Calculated properties

* MgZnSe<sub>2</sub> in P3m1, Mg self-interstitial: HSE06 (remark: further charges may be stable) (+2/+1) double donor level above the valence band 2.63 eV, (+2/+1) double donor level below the conduction band 0.14 eV, (+1/0) donor level above the valence band 2.74 eV, (+1/0) donor level below the conduction band 0.04 eV
* V<sub>2</sub>SiO<sub>4</sub> (0 1 0) in Pnma, terminated by half a layer of V over O: r2SCAN+U theoretical surface band gap 0.81 eV
* In3AlSb4 in I-42m, interstitial Sb, in the growth that favours it most: r2SCAN+rVV10 with HSE06 band edges formation energy E<sub>f</sub> of the defect with charge +1 for a Fermi level at the top of the valence band 2.21 eV, formation energy E<sub>f</sub> of the defect with charge 0 for a Fermi level at the top of the valence band 2.70 eV, formation energy E<sub>f</sub> of the defect with charge -1 for a Fermi level at the top of the valence band 3.52 eV, formation energy E<sub>f</sub> of the defect with charge -2 for a Fermi level at the top of the valence band 5.17 eV
* K<sub>2</sub>Zr(BO<sub>3</sub>)<sub>2</sub> in R-3m, Zr self-interstitial: HSE06 (remark: further charges may be stable) (+1/0) donor level above the valence band 4.86 eV, (+1/0) donor level below the conduction band 0.44 eV
* Ga<sub>4</sub>SbAs<sub>3</sub> in P-43m, Mg substitutional on Ga: r2SCAN+rVV10 with HSE06 band edges (0/-1) acceptor level above the valence band 0.03 eV, (0/-1) acceptor level below the conduction band 0.80 eV
* Cs<sub>2</sub>P<sub>3</sub> (1 1 0) in Fmmm, terminated by Cs over 2 P: r2SCAN+rVV10 surface relaxation Δz of the outer Cs atoms (relative to the slab center, outward positive) -0.01 angstrom
* CaZrSi2O7 in C2, P on Si's site: HSE06 (+1/-1) transition level above the valence band 5.59 eV, (+1/-1) transition level below the conduction band 1.00 eV, (-1/-2) double acceptor level above the valence band 6.30 eV, (-1/-2) double acceptor level below the conduction band 0.29 eV, (-2/-3) triple acceptor level above the valence band 6.51 eV, (-2/-3) triple acceptor level below the conduction band 0.08 eV
* B2AsP in P-4m2, Si on B's site: HSE06 (remark: further charges may be stable) (+1/0) donor level above the valence band 1.73 eV, (+1/0) donor level below the conduction band 0.08 eV